Computed values

Pt12Pd3Ga [P4/mmm], neutral Pd-on-Pt antisite (Pd_Pt) (site 4 of 5), supercell size: 32 atoms by DFT-r2SCAN => density of states within about 0.4 eV of the Fermi level 1.210 states/eV per atom
Ti3C2O [C2/m] by BEEF-vdW => density of states within about 0.4 eV of the Fermi level 0.356 states/eV per atom
LaAuZnAs2 [P3m1] by r2SCAN+D3(BJ)-ATM+SOC => density of states within about 0.4 eV of the Fermi level 0.083 states/eV per atom
Pd2Si [Fm-3m], Ga incorporated on the Si sublattice (Ga_Si), 1-in-8 replacement by MS-B86bl => density of states within about 0.4 eV of the Fermi level 0.434 states/eV per atom
HfZr3Co4 [Pmmm], neutral Zr vacancy (site 2 of 2), 32-atom cell by DFT-r2SCAN => density of states within about 0.4 eV of the Fermi level 0.894 states/eV per atom
CaCoGa4 [Cmcm] by WC => density of states within about 0.4 eV of the Fermi level 0.516 states/eV per atom
BaAu3Si [R3], neutral Au monovacancy (V_Au), supercell size: 35 atoms by DFT-HSE06 => density of states within about 0.4 eV of the Fermi level 0.276 states/eV per atom
Pt3AgCu2Al2 [Pmmm] by DFT-r2SCAN => density of states within about 0.4 eV of the Fermi level 0.242 states/eV per atom